Simulation summary

Crystal; Space group; Case; Method; Remark; Result
fragmentation of gaseous CH2CN into CN and CH2⁻ upon electron capture; -; parent molecule: cyanomethyl radical; ωB97M-V//ωB97X-D3(BJ); not checked against measurements; thermochemical threshold energy at 0 K 5.52 eV
α-Al2O3; R-3c, no. 167; vanadium at the Al position; r2SCAN meta-GGA; -; "unpaired electrons (charge +2) 0.0; unpaired electrons (charge +1) 1; unpaired electrons (charge 0) 2; unpaired electrons (charge -1) 3; local moment on the V atom (charge +1, in its PAW sphere) 0.97 μB; local moment on the V atom (charge 0, in its PAW sphere) 1.83 μB"
zinc-blende SiGe; -; germanium–silicon divacancy (V_Ge–V_Si), an ordered alloy, charge -2, spin 1, about Cs symmetry, nucleus: Si with 3 Ge at 2.47 to 2.62 Å and 2 Si at 2.77 to 2.79 Å, 4.33 Å from the atom with the most spin; HSE06 hybrid DFT; -; "net spin on the atom (in its Voronoi cell) 0.017 electrons; net s spin on the atom (in its PAW sphere) 0.007 electrons; net d spin on the atom (in its PAW sphere) 0.001 electrons"
rutile TiO2; -; (001) film at -2% biaxial strain, space group P42/mnm, the ideal rutile cell's axes a ≤ b; DFT-LDA; "the same calculation in r2SCAN+rVV10 missed its lab check; r2SCAN+rVV10 missed a lab check of how strain shifts anatase's soft mode; undoped rutile TiO2 comes out much too soft"; "soft-mode frequency along a 150 cm-1; soft-mode frequency along b 150 cm-1; soft-mode frequency along c 153 cm-1; soft-mode share of the ionic permittivity along a 0.95; soft-mode share of the ionic permittivity along b 0.95; soft-mode share of the ionic permittivity along c 1"
Mo(110)-(2×1) with 0.5 ML of O in threefold hollow sites; -; "surface Mo atom (bonded to O and 10 Mo, and to O and C of the adsorbate; 1.1 Å below the adsorbate-free surface's top heavy atom) beside reacted tricarbonyl(1,3-cyclohexadiene)ruthenium (split into C8H8O2Ru (on Mo and O) and CO (on Mo)), coverage 0.89 × 10¹⁴ cm⁻²"; r²SCAN+rVV10; other products may be lower; "bond length Mo-O 2.06 Å; shortest bond length Mo-Mo 2.62 Å; longest bond length Mo-Mo 3.20 Å; bond length Mo-O (to the adsorbate) 2.36 Å; bond length Mo-C (to the adsorbate) 2.52 Å"
B-Ta2O5; C2/c, no. 15; Mg at an interstitial site (Mg_i); r2SCAN meta-GGA; -; Bader charge of the Mg atom (defect charge +2) 1.75 e
the gas-phase reaction Pt(CH3)2(CO)2 → Pt(CO)2 + C2H6; -; -; optB88-vdW//PBE0-D3(BJ); not checked against measurements; reaction enthalpy at 298 K -15.7 kJ/mol
Ge–Si bond cleavage in Ge(GeH3)2(OH)-SiH3 (a cluster model of SiGe) by HF in aqueous solution; -; 3 additional explicit water molecules, 1 M etchant, direct pathway without adduct formation; PBE0-D3(BJ)/SMD//B3LYP-D4; this method missed its lab check; "Gibbs energy of the reactant complex relative to the separated reactants (25 °C) 13.3 kJ/mol; Gibbs energy of the transition state relative to the separated reactants (Ge-F forms, Ge-Si breaks and 2 H transfers, 25 °C) 152.0 kJ/mol; Gibbs energy of the product complex relative to the separated reactants (25 °C) 5.6 kJ/mol"